DFT results

According to RPBE, the (111) face of fluorite-type platinum dialuminide (film thickness 6.8 Å) has an electron work function of 3.99 eV.